Calculated properties

BrClTi (100) (space group P4/nmm), film 11.0 angstroms in thickness by DFT-LDA → magnetic moment 0.7 μB per atom